DFT results

Crystal	System	Functional	Remark	Thermochemical threshold energy at 0 K [eV]
gas-phase negative-ion formation process BBr + e⁻ → Br⁻ + B	-	r2SCAN-D4//ωB97X-D3(BJ)	not checked against measurements	1.12
electron-induced breakup of a free PH(CF3) molecule into structurally rearranged P(CF3)⁺, a neutral hydrogen atom and 2 outgoing electrons	-	PBE0-D3(BJ)//ωB97X-D3(BJ)	not checked against measurements	11.39
F-loss channel forming C6F5⁻ in DEA to gaseous C6F6	parent molecule: hexafluorobenzene	PBE0-D3(BJ)//ωB97X-D3(BJ)	not checked against measurements	2.16
gas-phase dissociative ionization e⁻ + SiMe2(OSiMe3)2 → SiMe2(OSiMe3)⁺ + OSiMe3 + 2 e⁻	parent molecule: octamethyltrisiloxane	ωB97M-V//ωB97X-D3(BJ)	not checked against measurements	11.74
the gas-phase dissociative electron attachment e⁻ + Co(O2CH)2 → Co(O2CH)⁻ (rearranged) + O2CH	-	r2SCAN-D4//ωB97X-D3(BJ)	not checked against measurements	3.23
reaction GeCl2(PH3)(g) + e⁻ → GeCl(PH3)(g) + Cl⁻(g)	-	PBE0-D3(BJ)//ωB97X-D3(BJ)	not checked against measurements	0.36
the gas-phase dissociative ionization e⁻ + GeMe → Ge⁺ + CH3 + 2 e⁻	-	CCSD(T)//ωB97X-D3(BJ)	not checked against measurements	10.35
gas-phase dissociative electron attachment e⁻ + SnMe3(NSi2H6) → SnMe3⁻ + NSi2H6	-	B2GP-PLYP-D3(BJ)//ωB97X-D3(BJ)	not checked against measurements	2.33
gas-phase dissociative electron attachment e⁻ + Ru(dmae)2 → Ru(dmae) + dmae⁻	dmae: 2-dimethylaminoethoxo	B2GP-PLYP-D3(BJ)//ωB97X-D3(BJ)	not checked against measurements; a ground state's spin is unsure; spin-contaminated	3.56
gas-phase dissociative electron attachment e⁻ + Mg(NMe2)(OH) → Mg(NMe2) + OH⁻	-	ωB97M-V//ωB97X-D3(BJ)	not checked against measurements	3.01
gas-phase dissociative ionization e⁻ + Si(OEt) → Si⁺ + OEt + 2 e⁻	-	ωB97M-V//ωB97X-D3(BJ)	not checked against measurements; a structure keeps a stray imaginary mode	12.42
gas-phase dissociative electron attachment e⁻ + EtOH → CH2CH2OH + H⁻	parent molecule: ethanol	PBE0-D3(BJ)//ωB97X-D3(BJ)	not checked against measurements	3.58